Crystal & Symmetry & System & Method & Remark & Result \\
\hline
AlAs & F-43m & inclusion of four hexagonally stacked layers on (111), both faces together & r2SCAN meta-GGA & not checked against measurements & fault energy 56.8 mJ/m²; fault energy before relaxation 58.4 mJ/m² \\
the intrinsic stacking fault on (111) in a random zinc-blende ZnSe0.75Te0.25 alloy & - & without segregation & PBEsol on r2SCAN geometries & the same calculation in r2SCAN missed its lab check & fault energy 19.4 mJ/m² \\
(111) intrinsic stacking fault in a zinc-blende GaAs$_{0.75}$Sb$_{0.25}$ random alloy & - & segregation-free & r2SCAN meta-GGA & this method missed its lab check & fault energy 49.4 mJ/m² \\
Ag & Fm$\bar{3}$m, No. 225 & (111) intrinsic stacking fault, 3% tensile strain normal to the plane, including the work done against the constant normal stress & LDA on r2SCAN geometries & not checked against measurements & fault energy 20.5 mJ/m² \\
CdS & P6$_3$mc, No. 186 & extrinsic-type stacking fault on the (0001) plane & HSE06 on r2SCAN geometries & not checked against measurements & fault energy 18.0 mJ/m² \\
C & Fd$\bar{3}$m, No. 227 & (111) intrinsic stacking fault, biaxially compressed by 2% in the plane & r2SCAN meta-GGA & not checked against measurements & fault energy 178 mJ/m² \\
GaSb & F$\bar{4}$3m, No. 216 & APB on (112), mean value for two symmetry-inequivalent boundaries & HSE06 on r2SCAN geometries & not checked against measurements; the two boundaries charge each other, so it depends on their spacing & fault energy 326 mJ/m² \\
ZnTe & F-43m & intrinsic stacking fault on (111) & r2SCAN with an RPA correction & - & fault energy 17.2 mJ/m² \\
SiC & P6$_3$mc, No. 186 & (4,3) stacking fault on (0001), 6H polytype, Zhdanov symbol read in the direction of the Si-terminated face & r2SCAN meta-GGA & not checked against measurements & fault energy 0.6 mJ/m² \\
Hf & P6$_3$/mmc, No. 194 & extrinsic-type stacking fault on the (0001) plane & PBEsol on r2SCAN geometries & not checked against measurements & fault energy 452 mJ/m² \\
Cu$_3$Pd & Pm$\bar{3}$m, No. 221 & APB on (111), fault vector 1/2[1$\bar{1}$0] & r2SCAN meta-GGA & this method missed its lab check & fault energy 26.0 mJ/m² \\
Cu$_3$Pt & Pm$\bar{3}$m, No. 221 & APB on (111), fault vector 1/2[1$\bar{1}$0] & RPBE on r2SCAN geometries & the same calculation in r2SCAN missed its lab check & fault energy 48.4 mJ/m² \\
BeO & P6$_3$mc, No. 186 & intrinsic I$_1$ fault on the (0001) plane, biaxially compressed by 2% in the plane & r2SCAN meta-GGA & not checked against measurements & fault energy 26.2 mJ/m² \\
InP & F$\bar{4}$3m, No. 216 & shifted (110) antiphase boundary, laterally displaced from the ideal structure & HSE06 on r2SCAN geometries & not checked against measurements & fault energy 568 mJ/m² \\
Al & Fm$\bar{3}$m, No. 225 & hexagonal stacking inclusion, four layers thick, on (111), for the two interfaces together & r2SCAN meta-GGA & not checked against measurements & fault energy 353 mJ/m²; fault energy before relaxation 362 mJ/m² \\
CuAu & P4/mmm, No. 123 & SISF on (111), R = 1/6[11$\bar{2}$], after in-plane sliding away from the ideal structure & LDA on r2SCAN geometries & the same calculation in r2SCAN missed its lab check & fault energy -27.4 mJ/m² \\
Pd & Fm$\bar{3}$m, No. 225 & (111) intrinsic stacking fault & r2SCAN meta-GGA & - & fault energy 161 mJ/m²; fault energy before relaxation 167 mJ/m² \\
GaAs & F$\bar{4}$3m, No. 216 & (111) intrinsic stacking fault, 2% in-plane biaxial tension (strain) & r2SCAN meta-GGA & not checked against measurements & fault energy 67.3 mJ/m² \\
RuAl & Pm$\bar{3}$m, No. 221 & APB on (110), 1/2[1$\bar{1}$1] shift plus lateral slip off the ideal position, plane biaxially stretched by 2% & LDA on r2SCAN geometries & the same calculation in r2SCAN missed its lab check & fault energy 654 mJ/m² \\
ZnS & F$\bar{4}$3m, No. 216 & APB on (110), offset in-plane from the ideal structure, fixed normal stress giving 3% elongation along the normal, incl. work against it & PBEsol on r2SCAN geometries & not checked against measurements & fault energy 2271 mJ/m² \\
CoAl & Pm$\bar{3}$m, No. 221 & APB on (110), 1/2[1$\bar{1}$1] shift plus lateral slip off the ideal position, plane biaxially stretched by 2% & PBEsol on r2SCAN geometries & the same calculation in r2SCAN missed its lab check & fault energy 1074 mJ/m² \\
BP & F$\bar{4}$3m, No. 216 & coherent twin interface on the (111) plane, rotational twin & HSE06 on r2SCAN geometries & not checked against measurements & fault energy 20.8 mJ/m² \\
GaP & F$\bar{4}$3m, No. 216 & coherent twin interface on the (111) plane, rotation twin, 2% biaxial tensile strain in the plane & LDA on r2SCAN geometries & not checked against measurements & fault energy 26.7 mJ/m² \\
Pb & Fm$\bar{3}$m, No. 225 & three-layer (111) twin lamella, for the two interfaces together & LDA on r2SCAN geometries & not checked against measurements & fault energy 41.2 mJ/m² \\